Simulation summary

DD-RSH-CAM predicts that Ag substituting for Sc (AgSc) in cubic scandium oxide in Ia-3, no. 206 (at the 8a Wyckoff position with 6 O nearest neighbours, average distance 2.12 Å) has an Ag–O nearest-neighbour bond length for charge -1 of 2.19 Å, an Ag displacement from the ideal lattice site, charge state -1 of 0.00 Å, an Ag–O nearest-neighbour bond length for charge -2 of 2.33 Å and an Ag displacement from the ideal lattice site, charge state -2 of 0.27 Å.
r²SCAN gives Ag substituting for Hf (AgHf) in HZO in P21, no. 4 (alloy with an ordered atomic arrangement) an Ag–O nearest-neighbour bond length for charge 0 of 2.03 Å, an Ag displacement from the ideal lattice site, charge state 0 of 0.25 Å, an Ag–O nearest-neighbour bond length for charge -3 of 2.19 Å and an Ag displacement from the ideal lattice site, charge state -3 of 0.11 Å.